r2SCAN+rVV10 with HSE06 band edges predicts that P4/nmm LaOF(100) covered by Cmcm ZrGe2(021) (remark: this method failed a lab check: a barrier's change between two metals on one substrate) has an electron barrier of 3.22 eV and a hole barrier of 3.17 eV.

HSE06 + SOC predicts that the junction between In0.5625Al0.4375As0.375P0.625 and CdS1−xSex (x = 0.5) (substrate: InP(110)) has a hole barrier from the first layer into the second of 0.585 eV, a theoretical first layer's gap of 1.631 eV and a theoretical second layer's gap of 1.670 eV.

r2SCAN+rVV10 gives Fd-3m PrMg2(110) on Cc Cu2SiS3(010) a shortest distance across of 2.51 Å and an interface dipole of -1.53 eV.

r2SCAN+rVV10 gives Pnma GeS(001) on top of F-43m InSb(110) a work of separation of 0.31 J/m², a shortest distance across of 2.57 Å and an interface dipole of 0.20 eV.

r2SCAN+rVV10 with HSE06 band edges gives P3_121 GeO2(10-10) covered by Cmcm ZrSi2(001) (remark: this method failed a lab check: a barrier's change between two metals on one substrate) an electron barrier of 0.43 eV and a hole barrier of 5.00 eV.

r2SCAN+rVV10 with HSE06 band edges predicts that Pnma GeSe(100) covered by Pnnm CuSe2(101) (remark: this method failed a lab check: a barrier's change between two metals on one substrate) has an electron barrier of 1.26 eV and a hole barrier of 0.07 eV.

r2SCAN+rVV10 predicts that Pm-3m MgAu(110) on P4/nmm HfSiS(001) has a work of separation of 0.70 J/m², a shortest distance across of 2.53 Å and a contact potential of -0.53 eV.

r2SCAN with HSE06 band edges predicts that the W/AlAs(001) contact (remark: this method failed a lab check: a barrier's change between two contacts on one III–V crystal; this method failed a lab check: a barrier's change between two nitrides or other such compounds on Si or Ge) has an electron barrier of 1.08 eV and a hole barrier of 0.91 eV.

r2SCAN+rVV10 gives CuPd(110) on top of ruthenium diboride-structured RuB2(110) a work of separation of 3.72 J/m², a work of adhesion (at most twice the metal's surface energy) of 3.72 J/m², a contact angle of 25 degrees and a spacing of 1.73 Å.

r2SCAN with HSE06 band edges predicts that crystalline MoN on amorphous HfO2 with 2 O/nm² between them (remark: a learned potential made the glass; doubtful) has a hole barrier of 3.573 eV.

HSE06 + SOC gives the junction between AlxGa1−xSb (x = 0.5) and GaSb (substrate: In0.125Ga0.875Sb(110)) an electron barrier from the first layer into the second of -0.441 eV, a hole barrier from the first layer into the second of -0.243 eV, a theoretical first layer's gap of 1.135 eV and a theoretical second layer's gap of 0.451 eV.

r²SCAN predicts that the IrSn/Si(110) contact has an interface energy of -0.45 J/m².

r2SCAN+rVV10 gives the LiNH3I homobilayer (remark: this method failed a lab check: normal stiffness) a normal stiffness of 39.9 GPa/nm.

r2SCAN+rVV10 gives I4/mcm CuAl2(101) on top of P6_3/mcm Sc5Si3(10-11) a work of separation of 3.08 J/m², a shortest distance across of 2.46 Å and a contact potential of 1.27 eV.

r2SCAN+rVV10 predicts that a F-43m GaAs(110)/P-4m2 InGaP2(112) [zincblende (110)] junction, coincidence cell 2 (remark: not checked against measurements) has a valence offset (film less substrate) of 0.33 eV and a conduction offset (film less substrate) of -0.13 eV. Measurements on the interface of Ga0.5In0.5P with GaAs find a valence band offset of 262 meV (GaAs's edge is the higher, film, lattice-matched, from band gap difference of 483 meV minus measured conduction band offset, infrared intersubband absorption) and a conduction band offset of 221 meV (Ga0.5In0.5P's edge is the higher, film, lattice-matched, from well depth fitted to low-temperature absorption spectrum, infrared intersubband absorption).

dielectric-dependent PBE0 predicts that a-Mg0.6Sc0.4O1.2 deposited on ML MoTe2 (remark: a learned potential made the glass; this method failed its lab check) has a theoretical insulator gap of 5.871 eV.

r2SCAN+rVV10 gives Li(110) on top of molybdenum disilicide-structured MoSi2(001) (remark: this method failed its lab check) a work of separation of 2.24 J/m², a work of adhesion (at most twice the metal's surface energy) of 1.10 J/m² and a contact angle of 0 degrees.

HSE predicts that Fd-3m Ge(110) on F-43m InP(110) has a valence offset (film less substrate) of 0.83 eV. In experiments on the interface of Ge with InP, the valence band offset is 0.64 eV (Ge's edge is the higher, (110) face, amorphous Ge on InP(110), photoemission).

a dielectric-dependent hybrid + SOC gives the junction between KxNa1−xSbO3 (x = 0.5) and La0.5Bi0.5Al0.75In0.25O3 (substrate: SrTiO3(001)) a hole barrier from the first layer into the second of -1.294 eV, a theoretical first layer's gap of 2.540 eV and a theoretical second layer's gap of 4.112 eV.

r2SCAN+rVV10 with HSE06 band edges predicts that a R-3c IrF3(01-12)/Pca2_1 ZrO2(100) junction has a valence offset (film less substrate) of 1.21 eV and a conduction offset (film less substrate) of -1.06 eV.

r2SCAN with HSE06 band edges predicts that the Zr2Si/Si(111) contact, with segregated S (remark: this method failed its lab check) has an electron barrier of 0.43 eV and a hole barrier of 0.69 eV.

r2SCAN+rVV10 predicts that Fe(110) on KCl(110) (rock salt structure) (remark: this method failed a lab check: a work of adhesion's change between two substrates) has a work of separation of 0.60 J/m², a work of adhesion (at most twice the metal's surface energy) of 0.60 J/m² and a contact angle of 142 degrees.

HSE gives WSi2(110) film on Si(001) substrate, Sc on the W site at the interface (1.12×10¹⁴ cm⁻²) (remark: another sort of site lies lower; a lone dopant may differ; an idealized interface; the same calculation in r2SCAN failed its lab check) a segregation energy (from the interior of WSi2) of -0.89 eV and a shift of the electron barrier (doped less clean) of 0.02 eV.

r2SCAN+rVV10 gives I4/mcm Ni2B(110) on top of Immm Sr2PdO3(001) (remark: this method failed a lab check: work of separation) a work of separation of 2.10 J/m².

r2SCAN+rVV10 with HSE06 band edges gives a P6_3/m Si3N4(10-10)/R-3m RbPrSe2(0001) junction (remark: 4f levels left out) a valence offset (film less substrate) of -2.77 eV and a conduction offset (film less substrate) of 0.51 eV.

HSE06 + SOC predicts that the junction between Si1−xGex (x = 0.5625) and Si (substrate: Si0.75Ge0.25(001)) has an electron barrier from the first layer into the second of -0.354 eV, a hole barrier from the first layer into the second of 0.461 eV, a theoretical first layer's gap of 0.854 eV and a theoretical second layer's gap of 0.961 eV.

r2SCAN with HSE06 band edges gives BaGe on 3C-SiC(110) (remark: this method failed its lab check) an electron barrier of 0.95 eV and a hole barrier of 1.27 eV.

r2SCAN with hybrid band edges gives a-Al0.9Tm0.1O1.5 deposited on GaN (remark: a learned potential made the glass; 4f levels left out) a hole barrier of 1.324 eV.

r2SCAN+rVV10 gives Rh(111) on top of rutile-structured SnO2(110) (remark: this method failed a lab check: a work of adhesion's change between two substrates) a work of separation of 1.89 J/m², a work of adhesion (at most twice the metal's surface energy) of 1.89 J/m² and a contact angle of 107 degrees.

r2SCAN+rVV10 with HSE06 band edges predicts that a R-3c TeO3(10-11)/R-3m Ba2PCl(10-14) junction has a valence offset (film less substrate) of -3.22 eV and a conduction offset (film less substrate) of -1.89 eV.

r2SCAN+rVV10 predicts that P-3m1 PtSe2(0001) on top of P-3m1 SrMg2As2(0001) (remark: this method failed a lab check: work of separation) has a work of separation of 0.54 J/m².

r2SCAN+rVV10 with HSE06 band edges gives a Pd(100) contact to ML WSSe (S side down) (remark: this method failed a lab check: a barrier's change between two contacts, against spectra) an electron barrier of 0.917 eV and a hole barrier of 1.013 eV.